DFT results

crystal	space group	case	method	remark	result
amorphous In-Ga-Zn-O (In:Ga:Zn = 1:3:6)	-	Zn atom (bonded to 4 O at 1.91 to 2.02 Å), defect-free, quenched sample 2	r²SCAN	such values missed their lab check; a learned potential made the glass	⁶⁷Zn quadrupolar coupling constant C_Q -19.6 MHz; quadrupolar asymmetry 0.43
amorphous In-Ga-Zn oxide (In:Ga:Zn = 5:1:6)	-	Zn atom (bonded to 3 O; to 5 O without the defect; 3.47 Å from the defect) at interstitial H (charge -1; as a hydroxyl; nearest metals Zn at 2.4 Å, Zn at 2.5 Å, In at 2.6 Å, In at 2.6 Å and In at 3.1 Å)	r²SCAN	not checked against measurements; a learned potential made the glass; it may ionize in a larger cell; metals trap two of the electrons, and in HSE06 such forms are almost never as stable as charge +1; includes a lasting rearrangement of the glass; without the cell's charged background, about 0.2 eV higher per unit of positive charge; with the core hole its sign may differ	Zn 1s BE shift (initial state only) vs. mean Zn BE of the defect-free film 0.58 eV; initial-state Zn 1s core-level binding energy shift relative to the same atom in the defect-free structure 0.76 eV
the aqueous equilibrium [Pb(H2O)6]²⁺ + C2O4²⁻ ⇌ [Pb(C2O4)(H2O)2] + 4 H2O	-	ligand, in any protonation state: oxalate	ωB97M-V/C-PCM//B3LYP-D4 with no outer waters	the same calculation in ωB97M-V/SMD missed its lab check	log stability constant (log₁₀ K) at 25 °C 21.6
OSG (SiCOH) with two methyl groups per three Si atoms (modeled as Si₂₇C₁₈O₄₅H₅₄)	-	reaction Si-CH3 + H2 → Si-H + CH4 of one molecule with one Si-CH3 bond, at the bond with the lowest transition state found	r2SCAN on r2SCAN+rVV10 geometries	barely checked against measurements; the glass is a bond-switching model; probably about 0.2 eV too low, to judge by coupled cluster on molecules	activation energy E_a from the lowest-energy pre-reaction state at the bond 2.87 eV
amorphous SiO₂ surface with an OH density of 4.1 nm⁻²	-	reaction O-H* + Ru(cymene)(chd) → O-Ru(cymene)(chd·H)* (Ru(cymene)(chd) = (1,3-cyclohexadiene)(p-cymene)ruthenium) at a full inhibitor layer of acetic acid (bound by AcOH + OH* → C2H3O2* + H2O; 3.4 per nm²), 1.45 nm² cell, gas at 10 Pa	transition-state theory on optB88-vdW//r2SCAN+rVV10	not checked against measurements; a spectator ligand has slipped on or left its metal; no saddle was found; one patch of a glass that a learned potential made; the product can fall back, so it assumes a further step that takes 1 s; the products lie above the transition state; the slab has a lower form; with estimated vibrations	log10 of the net rate per site in s⁻¹ at 150 °C, ignoring competing reactions -24.8; log10 of the net rate per site in s⁻¹ at 250 °C, ignoring competing reactions -23.2; log10 of the net rate per site in s⁻¹ at 350 °C, ignoring competing reactions -22.1
bare Pt(111) surface	-	reaction MoO2Cl2 → MoO2Cl* + Cl* at a full inhibitor layer of ethanol (bound by EtOH → C2H5O* + ½ H2; 4.2 per nm²), 1.67 nm² cell	optB88-vdW//r2SCAN+rVV10	not checked against measurements; the inhibitors move aside, over an unknown barrier; the reference layer relaxed to a lower form	final-state energy with products adsorbed, relative to reactants at infinite separation -0.37 eV
Ge–Ge bond scission by aqueous HF₂⁻ in Ge(GeH₃)(SiH₃)(OH)-GeH₃ (SiGe cluster model)	-	3 further explicit waters, etchant at 1 mol/L, direct path with no adduct	ωB97M-V/C-PCM//B3LYP-D4	this method missed its lab check; the change with temperature is unreliable; ωB97M-V's barriers for Ge and SiGe are far above those from measured etch rates	log10(k_Eyring/s⁻¹) per bond at 80 °C with 1 mol/L etchant -11.1
amorphous Si₃N₄, surface groups: 4.3 NH₂/nm² + 4.3 NH/nm²	-	reaction RuO4 → RuO4* (in which the surface's Si-N bond parts), 1.16 nm² cell, gas at 10 Pa	transition-state theory on r2SCAN+rVV10	this method missed its lab check on sticking probabilities; an electron probably moves on adsorption; an unconfirmed saddle; its edge-sharing tetrahedra may be unusually reactive; its electronic state is in doubt; one patch of a glass that a learned potential made; the slab has a lower form; with estimated vibrations	log10 of the net rate per site in s⁻¹ at 150 °C, ignoring competing reactions -6.1; log10 of the net rate per site in s⁻¹ at 250 °C, ignoring competing reactions -5.0; log10 of the net rate per site in s⁻¹ at 350 °C, ignoring competing reactions -4.2; log10 of the net rate per site in s⁻¹ at 450 °C, ignoring competing reactions -3.7
gaseous PdI2	-	name: palladium diiodide	ωB97M-V//ωB97X-D3(BJ)	not checked against measurements	IE_v 8.91 eV; IE_ad (rearranged cation structure) 8.43 eV; electron affinity (adiabatic) 4.08 eV
third transition state in the aqueous cleavage of the Ge-Ge bond of Ge(GeH3)F2-GeH3 (a cluster model of germanium) by HF2⁻	-	3 further explicit waters, etchant at 1 mol/L, associative path; at this point: 2 H transfers	ωB97M-V/SMD//B3LYP-D4	-	charge of the central Ge in Knizia's intrinsic atomic orbital scheme 1.49 e; IAO partial charge of the leaving germanium atom -0.29 e
InGaZnO4	P2/m	Si on Ga's site, Ga and Zn ordered in rows, charge +1, Cs symmetry, atom: the defect's Si, with 4 O as neighbours	r²SCAN	-	ω_E (stiffest axis, all other atoms clamped) 655 cm^-1; Einstein wavenumber along the intermediate principal axis (all other atoms fixed) 636 cm^-1; Einstein wavenumber along the softest principal axis (all other atoms fixed) 530 cm^-1
polar orthorhombic (Pca21) Hf0.5Zr0.5O2 with Al on 12.5% of the cation sites and compensating vacancies on 3.12% of the O sites	-	(001) film at 0% biaxial strain, one quasi-random Hf14Zr14Al4O62 cell, single domain, axis 1 the long one and 3 along the polarization as counted from fluorite	r2SCAN+rVV10	not checked against measurements; a more distorted form of the stress-free polar phase is lower; linear only in small strains	clamped-film piezoelectric coefficient d33,f along the film normal -15.16 pm/V
amorphous In-Ga-Zn-O (In:Ga:Zn = 3:1:1)	-	O atom (bonded to 2 In and 1 Ga; 3.37 Å from the defect) at an O vacancy (charge +2; the missing O was bonded to 4 In; nearest metals In at 2.4 Å, Ga at 2.4 Å, In at 2.6 Å, In at 2.7 Å and In at 2.7 Å)	LAK on r2SCAN geometries	such values missed their lab check; a learned potential made the glass; the structure isn't a minimum in HSE06	¹⁷O quadrupole coupling constant (C_Q) 2.80 MHz
amorphous In-Ga-Zn-O (In:Ga:Zn = 4:1:1)	-	In atom (bonded to 5 O at 2.04 to 2.16 Å), defect-free, quenched sample 1	HSE06 on r2SCAN geometries	such values missed their lab check, which had only other elements; a learned potential made the glass	¹¹⁵In quadrupolar coupling constant C_Q 166 MHz
gas-phase reaction SiEt4 + H2O → SiEt3(OH) + C2H6	-	-	transition-state theory on PBE0-D3(BJ)	not checked against measurements; the barrier from the reactants' complex may be much higher	log10 of the rate per molecule in s⁻¹ at a co-reactant partial pressure of 100 Pa and 200 °C -19.7; log10 of the rate per molecule in s⁻¹ at a co-reactant partial pressure of 100 Pa and 300 °C -15.7; log10 of the rate per molecule in s⁻¹ at a co-reactant partial pressure of 100 Pa and 400 °C -13.0
gaseous SeCl(NMe2)	-	name: chloro(dimethylamido)selenium	ωB97M-V without VV10//ωB97X-D3(BJ)	-	dipole moment 2.54 D